DFT results

CdIn₆Br₈ (R3̄) was studied in r²SCAN+rVV10, where its average electron effective mass equals 0.50 m_e.
Within DFT (r2SCAN), Ba₂Ag₆ZnGa (R3̄m) is found to have a reflectivity (450 nm) of 50 %, a reflectivity (550 nm) of 64 %, a reflectivity (633 nm) of 67 % and a reflectivity (650 nm) of 66 %.
Within DFT (r2SCAN), YCu₅Ga₂ (Immm) is found to have an interband ε2 at 0.5 eV of 104, an interband ε2 at 0.75 eV of 63, an interband ε2 at 1 eV of 37, an interband ε2 at 1.25 eV of 30, an interband ε2 at 1.5 eV of 18 and an interband ε2 at 2 eV of 7.4.
C15H11Br2MnN3 (C2/c) was studied in r²SCAN+rVV10, where its formation energy from the elements equals -0.12 eV per atom.
Within r²SCAN+rVV10, C₃₀H₃₀Fe₂N₆O₁₁ (C2) is found to have an occupation n_2p per C atom of 2.7, a centre of gravity of the occupied C 2p states with respect to the top of the valence band of -5.71 eV, an occupation n_2p per O atom of 4.7 and a centre of gravity of the occupied O 2p states with respect to the top of the valence band of -3.52 eV.
Mn6Co5Rh (Immm) was studied in DFT (r2SCAN), where its principal component of the electric field gradient at the rhodium site equals 1.13 ×10²¹ V/m² and its Rh-site field-gradient asymmetry parameter equals 0.53.
Within r²SCAN+rVV10, CeTeCl (P4/nmm) is found to have a ρ_calc of 6.07 g/cm³.
CaCoPt₂Si₂ (Cmmm) was studied in DFT (r2SCAN), where its interband ε2 at 3 eV equals 9.6 and its interband ε2 at 5 eV equals 5.8.
SrLaAgTe₃ (P2₁/m) was studied in r²SCAN+rVV10, where its elastic constant C46 equals 0.2 GPa.
Cu13Zn3 (P-6m2) was studied in DFT (r2SCAN), where its Re(ε) at 633 nm equals -18 and its imaginary part of the relative permittivity at 633 nm equals 7.9.
Pd₃CuAu₁₂ (P4/mmm) was studied in DFT (r2SCAN), where its average volume per atom equals 16.6 Å³/atom.
Co₄PdPt₅ (P4/mmm) was studied in DFT (r2SCAN), where its ⟨q_Bader⟩(Co) equals 0.60 e, its ⟨q_Bader⟩(Pd) equals 0.07 e and its ⟨q_Bader⟩(Pt) equals -0.49 e.
Au₅Sn₄Sb (R3̄m) was studied in DFT (r2SCAN), where its bulk resistivity times mean free path along the axis where the product is largest equals 10.2 ×10⁻¹⁶ Ω m².
C₁₆H₁₂BrNO (P1̄) was studied in r²SCAN+rVV10, where its N quadrupolar coupling constant CQ (absolute value) equals 2.35 MHz, its highest N NQR frequency equals 2.14 MHz, its principal component of the electric field gradient at the bromine site equals 73.2 ×10²¹ V/m², its Br-site field-gradient asymmetry parameter equals 0.09, its Br quadrupolar coupling constant CQ (absolute value) equals 547 MHz and its highest Br NQR frequency equals 274 MHz.
NaSnAsSe₃ (P2₁/m) was studied in r²SCAN+rVV10, where its ⟨q_Bader⟩(Na) equals 0.85 e, its ⟨q_Bader⟩(Sn) equals 0.94 e, its ⟨q_Bader⟩(As) equals 0.63 e and its ⟨q_Bader⟩(Se) equals -0.81 e.
Within DFT (r2SCAN), Ba₂Pb₃O₈ (C2/m) is found to have a dNN(Pb–O) of 2.16 angstrom and a dNN(Ba–O) of 2.60 angstrom.